Simulation summary

| compound | space group | case | method | computed band-gap energy [eV] |
|---|---|---|---|---|
| GaAlS3 | #9 | - | PBE | 2.08 |
| PbSe | - | two-dimensional crystal, 2L, θ = 180°, Pb-over-hollow registry | rev-vdW-DF2 | 0.31 |